Calculated properties

1. AlSb (space group F-43m), C on Al's site, charge +1: HSE interatomic separation r(C-Sb) for the 4 Sb atoms closest to C 2.30 angstrom, C–Sb bond-stretching force constant (4 nearest Sb neighbours) 4.5 eV/Å²
2. homolytic cleavage of the Ru–O bond in gaseous RuO: PBE0-D3(BJ)//ωB97X-D3(BJ) (remark: not checked against measurements; an atom's spin-orbit lowering may be too small) 0 K bond dissociation energy 4.67 eV
3. Ru_Ir at the Σ5 (310)[001] STGB of CsCl-type IrAl, 0.85 nm² per solute atom: r²SCAN (remark: not checked against measurements) E_seg,min (from a substitutional site in bulk IrAl, negative if bound) 0.30 eV
4. silicon-rich hydrogenated amorphous silicon nitride (SiN:H) with 13% H (modelled as Si52N56H16), reaction Si-H + HF → Si-F + H2 of one molecule with one Si-H bond, at one 1.49 Å bond picked for a low product, with the attacked Si bonded to 1 H and 3 N, and the leaving H to 1 Si, in the product: r2SCAN+rVV10 (remark: the glass is a bond-switching model) net Bader charge of the silicon atom under attack 3.14 e, q_Bader(F of the molecule) -0.87 e
5. GaN (gallium nitride), interstitial N paired with interstitial N, charge +1, spin 1/2, about C1 symmetry, nucleus: Ga with 4 N at 1.91 to 1.96 Å, 2.45 Å from the atom with the most spin: PBEsol on HSE06 geometries (remark: the isotropic part lacks core polarization) A_iso(⁶⁹Ga) 51.8 MHz, b(⁶⁹Ga) (axial hf term, A∥ = a + 2b) 3.08 MHz
6. clean (110)-oriented NiAl surface, Cl atom (bonded to P; one of 3 alike) of intact adsorbed PCl3, adsorbed at an areal density of 1.08/nm²: r2SCAN+rVV10 (remark: at best metastable, as a reacted form is lower) Cl-P bond distance 2.08 angstrom, z coordinate relative to the highest non-hydrogen atom of the slab without adsorbate 3.1 angstrom
7. amorphous In-Ga-Zn-O (In:Ga:Zn = 1:3:2), Ga atom (bonded to 4 O; 3.72 Å from the defect) at interstitial H (charge -1; as a hydroxyl; nearest metals Ga at 2.4 Å, Zn at 2.6 Å, In at 2.9 Å, Zn at 3.0 Å and Zn at 3.0 Å): HSE06 on r2SCAN geometries (remark: such values missed their lab check; a learned potential made the glass; metals trap two of the electrons, and in HSE06 such forms are almost never as stable as charge +1; includes a lasting rearrangement of the glass) nuclear quadrupole coupling constant C_Q of ⁷¹Ga 28.2 MHz
8. an isolated pair of neutral N and In atoms, lowest electronic state found, relative to the separate atoms: scalar-relativistic LDA (remark: not checked against measurements) interatomic potential at 0.15 Å 11201.2 eV, interatomic potential at 0.2 Å 6530.6 eV, interatomic potential at 0.25 Å 4057.9 eV, interatomic potential at 0.3 Å 2652.2 eV, interatomic potential at 0.35 Å 1821.9 eV, interatomic potential at 0.4 Å 1305.8 eV
9. surface reaction Mo(NH₂)F₂(ads) → Mo(HF)(NH)F(ads) on Mo/N-terminated β-Mo₂N(001): optB88-vdW//rev-vdW-DF2 (remark: this method puts whole depositions too far uphill) reaction energy with each species adsorbed separately 1.35 eV
10. amorphous InGaZnO4 of low density (4.75 g/cm³), In atom (bonded to 5 O; to 6 O without the defect; 2.61 Å from the defect) at an O vacancy holding one H (charge +1; as H on metal; the missing O was bonded to 2 In, 1 Ga and 1 Zn; nearest metals Zn at 2.1 Å, Ga at 2.2 Å, In at 2.6 Å, In at 2.7 Å and Ga at 3.3 Å): HSE06 on r2SCAN geometries (remark: such values missed their lab check, which had only other elements; a learned potential made the glass; the sign means little, as η is near 1) ¹¹⁵In quadrupole coupling C_Q (eQV_zz/h) 233 MHz
11. a-In-Zn-O (cation ratio In:Zn = 1:3), In atom (bonded to 6 O; 3.37 Å from the defect) at interstitial H (charge -1; as H on metal; nearest metals Zn at 1.6 Å, Zn at 1.9 Å, In at 2.9 Å, Zn at 3.0 Å and Zn at 3.0 Å): HSE06 on r2SCAN geometries (remark: such values missed their lab check, which had only other elements; a learned potential made the glass; usually not the lowest form at this charge) ¹¹⁵In quadrupole coupling C_Q (eQV_zz/h) 282 MHz
12. CH₃C(CH₃)O* dissociation into CH₃CCH₃* and O* on the Si-terminated C49-TiSi₂(021) surface (a < c < b): RPBE//rev-vdW-DF2 (remark: the surface itself rearranges) forward barrier Ea,fwd, referenced to the adsorbed reactant 0.44 eV